Calculated properties

reaction Mo((CH3)3CN)2(N(CH3)2)2* → Mo((CH3)3CN)2(N(CH3)2)* + N(CH3)2* on Si-terminated tetragonal MoSi2(112) precovered with 4.8 CH3 per nm², cell cross-section 1.65 nm^2 by r²SCAN+rVV10//rev-vdW-DF2 (remark: the same calculation in rev-vdW-DF2 missed its lab check on clean surfaces' barriers; the surface itself rearranges; the layer rearranges into a higher form than its reference, and a lower one may exist) -> activation barrier from the adsorbed reactant 1.46 eV, energy of the transition state relative to the gas-phase reactant 0.80 eV
Ti(CH3)Cl* → Ti(CH3)* + Cl* on the Si/Ti-terminated C54-TiSi2(131) surface (lattice parameters a < b < c) by optB88-vdW//rev-vdW-DF2 (remark: the same calculation in rev-vdW-DF2 missed its lab check) -> activation barrier from the adsorbed reactant 1.29 eV
the reaction Si3H8* → SiH3SiH2* + SiH3* on Si-terminated Mo3Si(110) precovered with 8.9 Si per nm², 1.35 nm² cell by optB88-vdW//rev-vdW-DF2 (remark: the same calculation in rev-vdW-DF2 missed its lab check on clean surfaces' barriers) -> activation barrier from the adsorbed reactant 0.91 eV, reverse activation barrier from the separately adsorbed products 2.01 eV, energy of the transition state relative to the gas-phase reactant 0.20 eV
bond-breaking step HCOOH* → HCOO* + H* on chlorine-precovered molybdenum (321), 7.2 Cl nm⁻², cell cross-section 1.11 nm^2 by RPBE//rev-vdW-DF2 (remark: the layer rearranges into a higher form than its reference, and a lower one may exist; the reactant is unbound in this method, so this means little; the top lies below the separated reactants or products) -> activation barrier from the adsorbed reactant -0.02 eV
the reaction Al(CH3)ClF* → AlClF* + CH3* on Al-terminated D023-ZrAl3(110) by RPBE//rev-vdW-DF2 -> activation barrier from the adsorbed reactant 0.38 eV, energy of the transition state relative to the gas-phase reactant -0.89 eV
step CH3CH2OH* → CH2CH2OH* + H* on p-cymene-precovered Ru(0001) (0.6 p-cymene/nm²), 1.59 nm² cell, cymene: p-cymene by RPBE//rev-vdW-DF2 -> activation barrier from the adsorbed reactant 0.89 eV, reverse activation barrier from the separately adsorbed products 0.68 eV
Ir(CH2CHCH2)3* → Ir(CH2CHCH2)2* + CH2CHCH2* on NH-precovered Ir(211) (7.7 NH/nm²), cell cross-section 1.82 nm^2 by RPBE//rev-vdW-DF2 (remark: the reactant is unbound in this method, so this means little) -> activation barrier from the adsorbed reactant 0.68 eV
the reaction Ir(CH3C(O)CHC(CH2)O)(acac)* → Ir(acac)* + CH3C(O)CHC(CH2)O* on Si-terminated IrSi(011) (axes b < a < c), acac: acetylacetonate by RPBE//rev-vdW-DF2 (remark: the barrier may be far too high, as the path may not begin at the reactant's lowest pose) -> activation barrier from the adsorbed reactant 0.52 eV
dissociation step *CH2OH → *CH2 + *OH on the (100) facet of Rh by optB88-vdW//rev-vdW-DF2 (remark: the same calculation in rev-vdW-DF2 missed its lab check) -> activation barrier from the adsorbed reactant 0.64 eV
the reaction SiH3SiH2SiH2* → SiH3SiH2* + SiH2* on Si/Ti-terminated Ti5Si3(0001) by r²SCAN+rVV10//rev-vdW-DF2 (remark: the same calculation in rev-vdW-DF2 missed its lab check; run without spin, with rev-vdW-DF2's change with spin added; the program warned about an electronic state; an adsorbate has partly split; only an estimate, as no saddle converged) -> activation barrier from the adsorbed reactant 0.79 eV
the reaction SiH2I2* → SiH2I* + I* on Si-terminated PtSi(011) (axes b < a < c) precovered with 3.8 CH3 per nm², 1.58 nm² cell by r²SCAN+rVV10//rev-vdW-DF2 (remark: the same calculation in rev-vdW-DF2 missed its lab check on clean surfaces' barriers) -> activation barrier from the adsorbed reactant 0.11 eV, reverse activation barrier from the separately adsorbed products 1.94 eV, energy of the transition state relative to the gas-phase reactant -0.51 eV
reaction AlCl3* → AlCl2* + Cl* on Al-terminated θ-CuAl2(001) precovered with 2.2 hfac per nm², 1.83 nm² cell, hfac: hexafluoroacetylacetonate by rev-vdW-DF2 (remark: this method missed its lab check on clean surfaces' barriers; the layer rearranges into a lower form than its reference; the surface itself rearranges; counts from the reactant's rearranged layer; the search may have missed a lower arrangement of the layer) -> activation barrier from the adsorbed reactant 0.36 eV
reaction CpH* → (Cp)* + H* on Ni-terminated δ-Ni2Si(100) (axes b < a < c) precovered with 15.3 Si per nm², cell cross-section 1.05 nm^2 by optB88-vdW//rev-vdW-DF2 (remark: the same calculation in rev-vdW-DF2 missed its lab check on clean surfaces' barriers) -> activation barrier from the adsorbed reactant 1.26 eV, energy of the transition state relative to the gas-phase reactant -0.08 eV, energy of the transition state less that on the clean surface, both relative to the gas 0.82 eV
SiHCl3* → SiCl3* + H*, Co/Si-terminated CoSi(100), 0.6 iPr-dad nm⁻² precoverage, 1.56 nm² cell, iPr-dad: 1,4-diisopropyl-1,4-diazabutadiene by optB88-vdW//rev-vdW-DF2 (remark: the same calculation in rev-vdW-DF2 missed its lab check on clean surfaces' barriers) -> activation barrier from the adsorbed reactant 0.28 eV, energy of the transition state relative to the gas-phase reactant -1.54 eV
reaction Si3H8* → SiH3SiH2* + SiH3* on the Ni/Si termination of NiSi(111) precovered by CO at 8.6 per nm², cell cross-section 1.16 nm^2 by rev-vdW-DF2 (remark: this method missed its lab check on clean surfaces' barriers; the surface itself rearranges; the barrier may be too high, as the path starts above the reactants' lowest state; the layer rearranges into a higher form than its reference, and a lower one may exist) -> activation barrier from the adsorbed reactant 3.37 eV
reaction Ru(CO)5* → Ru(CO)4* + CO* on Al-terminated RuAl(100) whose surface already holds 5.0 C2H5 per nm², cell cross-section 1.61 nm^2 by rev-vdW-DF2 (remark: this method missed its lab check on clean surfaces' barriers) -> activation barrier from the adsorbed reactant 1.23 eV, energy of the transition state relative to the gas-phase reactant 0.54 eV, energy of the transition state less that on the clean surface, both relative to the gas 2.43 eV
the reaction CH3CHOH* → CH3COH* + H* on Pt(111) by rev-vdW-DF2 (remark: this method missed its lab check) -> activation barrier from the adsorbed reactant 0.45 eV
reaction HfCp2(NH)Cl2* → Hf(HCl)Cp2NCl* on Hf/N-terminated HfN(100) by optB88-vdW//rev-vdW-DF2 (remark: the same calculation in rev-vdW-DF2 missed its lab check; the path's real top is probably higher; probably too high; only an estimate, as no saddle converged) -> activation barrier from the adsorbed reactant 3.21 eV
SiH3Cl(a) → SiH2Cl(a) + H(a) on Si-terminated NbSi2(10-12) predosed to a coverage of 6.5 Br atoms/nm², cell cross-section 1.53 nm^2 by rev-vdW-DF2 (remark: this method missed its lab check on clean surfaces' barriers; the surface itself rearranges; the layer rearranges into a higher form than its reference, and a lower one may exist; getting through the layer probably has a higher barrier) -> activation barrier from the adsorbed reactant 0.71 eV, reverse activation barrier from the separately adsorbed products 0.69 eV, energy of the transition state relative to the gas-phase reactant 0.42 eV
reaction Mo((CH3)3CN)2(N(CH3)2)2* → Mo((CH3)3CN)2(CH3NCH2)(N(CH3)2)* + H* on Si-terminated Mo5Si3(110) by RPBE//rev-vdW-DF2 (remark: the reactant is unbound in this method, so this means little) -> activation barrier from the adsorbed reactant 2.36 eV
CHOH(ads) → HCO(ads) + H(ads) on ε-TaN(10-11) (N termination) by optB88-vdW//rev-vdW-DF2 (remark: the same calculation in rev-vdW-DF2 missed its lab check) -> activation barrier from the adsorbed reactant 0.53 eV
the reaction CH2CO* → CHCO* + H* on Cu(111) by rev-vdW-DF2 (remark: this method missed its lab check) -> activation barrier from the adsorbed reactant 0.94 eV, energy of the transition state relative to the gas-phase reactant 0.55 eV
the reaction CH4* → CH3* + H* on Si-terminated CoSi2(111) precovered with 5.4 CH3 per nm², 1.12 nm² cell by optB88-vdW//rev-vdW-DF2 (remark: the same calculation in rev-vdW-DF2 missed its lab check on clean surfaces' barriers; the surface itself rearranges) -> activation barrier from the adsorbed reactant 1.49 eV, energy of the transition state relative to the gas-phase reactant 1.28 eV, energy of the transition state less that on the clean surface, both relative to the gas 0.04 eV
reaction tmeda* → CH3N(CH3)CH2CH2* + N(CH3)2* on Al-terminated Ni2Al3(10-11), tmeda: tetramethylethylenediamine by RPBE//rev-vdW-DF2 -> activation barrier from the adsorbed reactant 1.10 eV, energy of the transition state relative to the gas-phase reactant 0.92 eV
adsorbed HI splitting into H* and I* on the Al/Co-terminated CoAl (110) facet precovered with 3.3 I per nm², cell cross-section 0.91 nm^2 by rev-vdW-DF2 (remark: this method missed its lab check on clean surfaces' barriers; the saddle is mainly another motion than the bond's breaking) -> activation barrier from the adsorbed reactant 0.02 eV, reverse activation barrier from the separately adsorbed products 2.47 eV
SiH2Cl2* → SiH2Cl* + Cl* step on CsCl-type RuSi(110) with Ru/Si termination and a PF3 precoverage of 3.1 nm⁻², cell cross-section 0.97 nm^2 by rev-vdW-DF2 (remark: this method missed its lab check on clean surfaces' barriers; it may split as it lands; the barrier may be too high, as the path starts above the reactants' lowest state) -> activation barrier from the adsorbed reactant 0.75 eV
CH3OH* → CH3* + OH* on the Al/Cu-terminated η2-CuAl(001) surface, indexed with b < c < a by RPBE//rev-vdW-DF2 -> activation barrier from the adsorbed reactant 1.20 eV, energy of the transition state relative to the gas-phase reactant 0.75 eV
decomposition of adsorbed Ni(cyclo[CCHCHCHCH])(CH2CHCH2) to adsorbed Ni(CH2CHCH2) and adsorbed cyclo[CCHCHCHCH] on the aluminum-terminated (100) surface of NiAl by rev-vdW-DF2 (remark: this method missed its lab check; an adsorbate's ring lies on the surface, and has nearly left its metal; the saddle has no imaginary mode on a rigid slab; close to its periodic image, so may depend on the cell's size) -> activation barrier from the adsorbed reactant 0.58 eV
dissociation of adsorbed SiCl4 into SiCl3* and Cl* on Si-terminated WSi2(112) (tetragonal phase) bearing 4.8 CH3 per nm², cell cross-section 1.24 nm^2 by optB88-vdW//rev-vdW-DF2 (remark: the same calculation in rev-vdW-DF2 missed its lab check on clean surfaces' barriers; only an estimate, as no saddle converged) -> activation barrier from the adsorbed reactant 1.56 eV, energy of the transition state relative to the gas-phase reactant 1.20 eV
reaction CH3CH2CH2* → CH3CH2CH* + H* on Si-terminated ZrSi2(021) (axes c < a < b) by optB88-vdW//rev-vdW-DF2 (remark: the same calculation in rev-vdW-DF2 missed its lab check) -> activation barrier from the adsorbed reactant 1.05 eV
decomposition of surface-bound SiHCl3 to surface-bound SiCl3 and H on Si-terminated MnP-type RhSi(011) (b < a < c) bearing a Cl precoverage of 7.6 per nm², cell cross-section 1.58 nm^2 by optB88-vdW//rev-vdW-DF2 (remark: the same calculation in rev-vdW-DF2 missed its lab check on clean surfaces' barriers; the layer rearranges into a higher form than its reference, and a lower one may exist) -> activation barrier from the adsorbed reactant 1.18 eV, energy of the transition state relative to the gas-phase reactant 0.72 eV